DFT results

When SrMgSbH [P3m1] is calculated with MACE-MPA-0 (machine-learned potential), the lowest q = 0 optical phonon frequency ν_opt (minus sign if imaginary) is 83.89 cm-1.